First-principles data

monoclinic HfO2, niobium-hydrogen pair (Nb_Hf–H_i), charge -1, spin 1/2, about C1 symmetry, nucleus: Nb with 1 H at 1.76 Å and 7 O at 2.08 to 2.32 Å, part of the defect and with the most spin by PBEsol on HSE06 geometries (remark: not checked against measurements) => eQV_zz/h of the ⁹³Nb nucleus -38.7 MHz
monoclinic ZrO2 (space group #14), niobium-silicon pair (Nb_Zr–Si_Zr), charge 0, spin 1/2, about C1 symmetry, nucleus: Nb with 7 O at 2.00 to 2.51 Å, part of the defect and with the most spin by DD-PBE0 on HSE06 geometries (remark: not checked against measurements) => eQV_zz/h of the ⁹³Nb nucleus 101 MHz